breakup of surface-bound HCOOH into adsorbed HCO and OH fragments on the (111) face of rhodium already carrying 6.0 CO per square nanometer, 1.01 nm² cell by harmonic transition-state theory on rev-vdW-DF2 (remark: this method missed its lab check on clean surfaces' barriers; the barrier may be too high, as the path starts above the reactants' lowest state) -> log10 of the forward rate constant in s⁻¹ (200 °C) 4.2, log10 of the forward rate constant in s⁻¹ (300 °C) 5.5, log10 of the forward rate constant in s⁻¹ (400 °C) 6.4, log10 of the backward rate constant in s⁻¹ (300 °C, per site at unit coverages) 7.3
the reaction Ta(CH3)* + H* → Ta* + CH4* on Al-terminated Al3Ta(110) by harmonic transition-state theory on r2SCAN+rVV10//rev-vdW-DF2 (remark: the same calculation in rev-vdW-DF2 missed its lab check on barriers; the saddle is only one stage's, and another may be higher; a lower minimum lies just before the saddle; DFT didn't follow the whole path) -> log10 of the forward rate constant in s⁻¹ (200 °C, per site at unit coverages) 9.0, log10 of the forward rate constant in s⁻¹ (300 °C, per site at unit coverages) 9.7, log10 of the forward rate constant in s⁻¹ (400 °C, per site at unit coverages) 10.2
decomposition of surface-bound CH3NHCH to surface-bound CH3NHC and hydrogen adatom on Ru(0001) by harmonic transition-state theory on r2SCAN+rVV10//rev-vdW-DF2 (remark: the same calculation in rev-vdW-DF2 missed its lab check on barriers) -> log10 of the forward rate constant in s⁻¹ (200 °C) 13.0, log10 of the forward rate constant in s⁻¹ (300 °C) 13.1, log10 of the forward rate constant in s⁻¹ (400 °C) 13.1, log10 of the backward rate constant in s⁻¹ (300 °C, per site at unit coverages) 5.3
dissociation of adsorbed Cp into adsorbed cyclo[CCHCHCHCH] and an adsorbed H atom on Ir(211) by harmonic transition-state theory on rev-vdW-DF2 (remark: this method missed its lab check on barriers) -> log10 of the forward rate constant in s⁻¹ (200 °C) 2.7, log10 of the forward rate constant in s⁻¹ (300 °C) 4.6, log10 of the forward rate constant in s⁻¹ (400 °C) 6.0, log10 of the backward rate constant in s⁻¹ (300 °C, per site at unit coverages) 4.1
the reaction MoI2* → MoI* + I* on Mo(321) by harmonic transition-state theory on optB88-vdW//rev-vdW-DF2 (remark: the same calculation in rev-vdW-DF2 missed its lab check on barriers; DFT didn't follow the whole path) -> log10 of the forward rate constant in s⁻¹ (200 °C) 9.9, log10 of the forward rate constant in s⁻¹ (300 °C) 10.3, log10 of the forward rate constant in s⁻¹ (400 °C) 10.6, log10 of the backward rate constant in s⁻¹ (300 °C, per site at unit coverages) 10.8
splitting of SiCl2SiCl3* into SiCl3* and SiCl2* on the NbSi2(10-12) surface with silicon as the outermost layer by harmonic transition-state theory on r2SCAN+rVV10//rev-vdW-DF2 (remark: the same calculation in rev-vdW-DF2 missed its lab check on barriers; the saddle has no imaginary mode on a rigid slab) -> log10 of the forward rate constant in s⁻¹ (200 °C) 8.0, log10 of the forward rate constant in s⁻¹ (300 °C) 8.7, log10 of the forward rate constant in s⁻¹ (400 °C) 9.3, log10 of the backward rate constant in s⁻¹ (300 °C, per site at unit coverages) 5.4
decomposition of surface-bound CF3C(O)2CHC(CF3)O to surface-bound CF2C(O)CHC(CF3)(O)O and fluorine adatom on Cu(111) by harmonic transition-state theory on optB88-vdW//rev-vdW-DF2 (remark: the same calculation in rev-vdW-DF2 missed its lab check on barriers) -> log10 of the forward rate constant in s⁻¹ (200 °C) 3.1, log10 of the forward rate constant in s⁻¹ (300 °C) 4.9, log10 of the forward rate constant in s⁻¹ (400 °C) 6.1, log10 of the backward rate constant in s⁻¹ (300 °C, per site at unit coverages) 9.7
the reaction Co(EtCp)* + H* → Co* + EtCpH* on Co(0001), EtCpH: 1-ethylcyclopentadiene by harmonic transition-state theory on r2SCAN+rVV10//rev-vdW-DF2 (remark: the same calculation in rev-vdW-DF2 missed its lab check on barriers; only an estimate, as no saddle converged) -> log10 of the forward rate constant in s⁻¹ (200 °C, per site at unit coverages) -12.3, log10 of the forward rate constant in s⁻¹ (300 °C, per site at unit coverages) -8.1, log10 of the forward rate constant in s⁻¹ (400 °C, per site at unit coverages) -5.0, log10 of the backward rate constant in s⁻¹ (300 °C, per site at unit coverages) -0.2
reaction Ta(HBr)N* → TaN* + HBr* on N-terminated ε-TaN(10-11) by harmonic transition-state theory on rev-vdW-DF2 (remark: this method missed its lab check on barriers; further bonds break past the saddle) -> log10 of the forward rate constant in s⁻¹ (200 °C) 4.2, log10 of the forward rate constant in s⁻¹ (300 °C) 5.6, log10 of the forward rate constant in s⁻¹ (400 °C) 6.7, log10 of the backward rate constant in s⁻¹ (300 °C, per site at unit coverages) 3.7
CH3C(a) → CH3(a) + C(a) on RuSi(110) (CsCl prototype, Ru/Si termination) by harmonic transition-state theory on rev-vdW-DF2 (remark: this method missed its lab check on barriers) -> log10 of the forward rate constant in s⁻¹ (200 °C) -5.2, log10 of the forward rate constant in s⁻¹ (300 °C) -2.0, log10 of the forward rate constant in s⁻¹ (400 °C) 0.2, log10 of the backward rate constant in s⁻¹ (300 °C, per site at unit coverages) 4.7
CH3CNCH2* → CH3CNCH* + H* step on the Ni-terminated δ-Ni2Si(100) slab (axes b < a < c) by harmonic transition-state theory on rev-vdW-DF2 (remark: this method missed its lab check on barriers) -> log10 of the forward rate constant in s⁻¹ (200 °C) 5.5, log10 of the forward rate constant in s⁻¹ (300 °C) 6.9, log10 of the forward rate constant in s⁻¹ (400 °C) 7.8, log10 of the backward rate constant in s⁻¹ (300 °C, per site at unit coverages) 9.4
the reaction Ti(C2H5)I3* → Ti(C2H4)I3* + H* on Al-terminated γ-TiAl(110) by harmonic transition-state theory on rev-vdW-DF2 (remark: this method missed its lab check on barriers; further bonds break past the saddle) -> log10 of the forward rate constant in s⁻¹ (200 °C) 4.3, log10 of the forward rate constant in s⁻¹ (300 °C) 5.9, log10 of the forward rate constant in s⁻¹ (400 °C) 7.0, log10 of the backward rate constant in s⁻¹ (300 °C, per site at unit coverages) 5.6